Computed values

At the hybrid DFT (HSE06) level, Mo on Al's site in α-Al2O3 (space group R-3c) (charge +2, spin 1/2, about C1 symmetry, nucleus: Al with 6 O at 1.85 to 1.98 Å, 3.57 Å from the atom with the most spin) (remark: the isotropic part lacks core polarization) shows an isotropic ²⁷Al HFCC of 7.62 MHz and an axial part b of the aluminum-27 hyperfine interaction (A∥ = A_iso + 2b) of 1.01 MHz.
At the r²SCAN on HSE06 geometries level, a zirconium substitutional on aluminum next to a silicon substitutional on aluminum in aluminium nitride (charge +1, spin 1/2, about C1 symmetry, nucleus: Al with 4 N at 1.88 to 1.90 Å, 3.28 Å from the atom with the most spin) (remark: the isotropic part lacks core polarization) shows an isotropic ²⁷Al HFCC of 9.22 MHz and an axial part b of the aluminum-27 hyperfine interaction (A∥ = A_iso + 2b) of 1.05 MHz.